Calculated properties

According to AM05, Rb3TcH6 in Fm-3m, No. 225 has a lowest optical phonon at the zone centre (negative if imaginary) of -312.1 cm⁻¹. According to CHGNet 0.3.0 (machine-learned potential), CaV2O6 in P-31m, No. 162 has a lowest optical phonon at the zone centre (negative if imaginary) of -195.0 cm⁻¹. According to SevenNet-0+D3(BJ) (machine-learned potential), MgHg4S5 in P3m1 (P3m1 order with 20% unlike pairs) has a lowest optical phonon at the zone centre (negative if imaginary) of 10.77 cm⁻¹. At the r2SCAN+D3(BJ) level, C2H12Ga2N2 in P21/c, No. 14 shows a lowest optical phonon at the zone centre (negative if imaginary) of 41.09 cm⁻¹. At the MACE-MPA-0 (machine-learned potential) level, Ta2Pt2SiGe in Pm shows a lowest optical phonon at the zone centre (negative if imaginary) of 69.55 cm⁻¹. According to PET-MAD-S 1.6 (machine-learned potential), Pt2PbGe2 in P63/mmc has a lowest optical phonon at the zone centre (negative if imaginary) of 33.44 cm⁻¹. At the PET-OMat-S (machine-learned potential) level, Au3Ge in Pm-3m, No. 221 shows a lowest optical phonon at the zone centre (negative if imaginary) of 47.39 cm⁻¹. According to rev-vdW-DF2, SrAg2Te2 in P-3m1, No. 164 has a lowest optical phonon at the zone centre (negative if imaginary) of 29.94 cm⁻¹.